a-SiO₂ (4.1 OH/nm²), bis(ethylcyclopentadienyl)ruthenium adsorbed on a full inhibitor layer of acetic acid (bound by AcOH + OH* → C2H3O2* + H2O; 3.4 per nm²), less one molecule per cell,, 1.45 nm² supercell, gas pressure 10 Pa
functional: transition-state theory on ωB97M-V//r2SCAN+rVV10
remark: not checked against measurements; one patch of a glass that a learned potential made; the slab has a lower form; with estimated vibrations
log10(equilibrium coverage) of the molecularly adsorbed species at 250 °C, as a fraction of sites and with reactions neglected: -7.0